With G0W0@ωB97X-D3(BJ)//ωB97X-D3(BJ), we obtain for gaseous Ta(NEtMe)2 (name: bis(ethylmethylamido)tantalum) (remark: not checked against measurements) a binding energy of occupied level 7 (counted from the highest, with levels of like energy grouped) of 12.7 eV, a binding energy of occupied level 8 (counted from the highest, with levels of like energy grouped) of 12.7 eV, a binding energy of occupied level 9 (counted from the highest, with levels of like energy grouped) of 13.3 eV, a binding energy of occupied level 10 (counted from the highest, with levels of like energy grouped) of 14.1 eV, a binding energy of occupied level 11 (counted from the highest, with levels of like energy grouped) of 14.7 eV and a binding energy of occupied level 12 (counted from the highest, with levels of like energy grouped) of 14.8 eV. With G0W0@ωB97X-D3(BJ)//ωB97X-D3(BJ), we obtain for gaseous nHexNH2 (name: hexylamine) a binding energy of occupied level 7 (counted from the highest, with levels of like energy grouped) of 13.3 eV, a binding energy of occupied level 8 (counted from the highest, with levels of like energy grouped) of 13.7 eV, a binding energy of occupied level 9 (counted from the highest, with levels of like energy grouped) of 14.2 eV, a binding energy of occupied level 10 (counted from the highest, with levels of like energy grouped) of 14.8 eV, a binding energy of occupied level 11 (counted from the highest, with levels of like energy grouped) of 15.2 eV and a binding energy of occupied level 12 (counted from the highest, with levels of like energy grouped) of 15.7 eV. With G0W0@ωB97X-D3(BJ)//ωB97X-D3(BJ), we obtain for gaseous GaMe2(NH3) (name: amminedimethylgallium) (remark: not checked against measurements) a binding energy of occupied level 7 (counted from the highest, with levels of like energy grouped) of 13.4 eV, a binding energy of occupied level 8 (counted from the highest, with levels of like energy grouped) of 14.3 eV, a binding energy of occupied level 9 (counted from the highest, with levels of like energy grouped) of 18.1 eV, a binding energy of occupied level 10 (counted from the highest, with levels of like energy grouped) of 21.2 eV, a binding energy of occupied level 11 (counted from the highest, with levels of like energy grouped) of 24.4 eV and a binding energy of occupied level 12 (counted from the highest, with levels of like energy grouped) of 29.2 eV. Calculations on gaseous WCl4(NH2) (name: amidotetrachlorotungsten) with G0W0@ωB97X-D3(BJ)//ωB97X-D3(BJ) (remark: not checked against measurements) yield a binding energy of occupied level 7 (counted from the highest, with levels of like energy grouped) of 12.0 eV, a binding energy of occupied level 8 (counted from the highest, with levels of like energy grouped) of 12.4 eV, a binding energy of occupied level 9 (counted from the highest, with levels of like energy grouped) of 12.9 eV, a binding energy of occupied level 10 (counted from the highest, with levels of like energy grouped) of 12.9 eV, a binding energy of occupied level 11 (counted from the highest, with levels of like energy grouped) of 13.3 eV and a binding energy of occupied level 12 (counted from the highest, with levels of like energy grouped) of 13.8 eV. Calculations on gaseous SO2H2 (name: dihydridodioxosulfur) with G0W0@ωB97X-D3(BJ)//ωB97X-D3(BJ) (remark: not checked against measurements) yield a binding energy of occupied level 7 (counted from the highest, with levels of like energy grouped) of 23.4 eV, a binding energy of occupied level 8 (counted from the highest, with levels of like energy grouped) of 32.2 eV and a binding energy of occupied level 9 (counted from the highest, with levels of like energy grouped) of 34.8 eV. Calculations on gaseous PtF4 (name: platinum tetrafluoride) with G0W0@ωB97X-D3(BJ)//ωB97X-D3(BJ) (remark: not checked against measurements) yield a binding energy of occupied level 7 (counted from the highest, with levels of like energy grouped) of 14.5 eV, a binding energy of occupied level 8 (counted from the highest, with levels of like energy grouped) of 15.3 eV, a binding energy of occupied level 9 (counted from the highest, with levels of like energy grouped) of 15.5 eV, a binding energy of occupied level 10 (counted from the highest, with levels of like energy grouped) of 15.8 eV, a binding energy of occupied level 11 (counted from the highest, with levels of like energy grouped) of 16.3 eV and a binding energy of occupied level 12 (counted from the highest, with levels of like energy grouped) of 16.9 eV. Calculations on gaseous CHI2 (name: diiodomethyl radical) with G0W0@ωB97X-D3(BJ)//ωB97X-D3(BJ) (remark: not checked against measurements) yield a binding energy of occupied level 7 (counted from the highest, with levels of like energy grouped) of 13.3 eV, a binding energy of occupied level 8 (counted from the highest, with levels of like energy grouped) of 14.4 eV, a binding energy of occupied level 9 (counted from the highest, with levels of like energy grouped) of 14.8 eV, a binding energy of occupied level 10 (counted from the highest, with levels of like energy grouped) of 18.9 eV, a binding energy of occupied level 11 (counted from the highest, with levels of like energy grouped) of 19.5 eV and a binding energy of occupied level 12 (counted from the highest, with levels of like energy grouped) of 21.7 eV. With G0W0@ωB97X-D3(BJ)//ωB97X-D3(BJ), we obtain for gaseous Al(O2CH)2 (name: bis(formato)aluminium) (remark: not checked against measurements) a binding energy of occupied level 7 (counted from the highest, with levels of like energy grouped) of 16.1 eV, a binding energy of occupied level 8 (counted from the highest, with levels of like energy grouped) of 16.5 eV, a binding energy of occupied level 9 (counted from the highest, with levels of like energy grouped) of 16.9 eV, a binding energy of occupied level 10 (counted from the highest, with levels of like energy grouped) of 17.4 eV, a binding energy of occupied level 11 (counted from the highest, with levels of like energy grouped) of 17.9 eV and a binding energy of occupied level 12 (counted from the highest, with levels of like energy grouped) of 21.2 eV.